First-principles data

According to DFT-r2SCAN, an O atom (bonded to 1 Ga and 2 Zn at 1.81 to 1.95 Å) in amorphous InGaZnO4 of low density (5.53 g/cm³) (defect-free, quenched sample 3) (remark: such values missed their lab check; a learned potential made the glass) has a ¹⁷O quadrupolar coupling constant C_Q of 5.04 MHz and an asymmetry η_Q of the quadrupole coupling tensor of 0.44.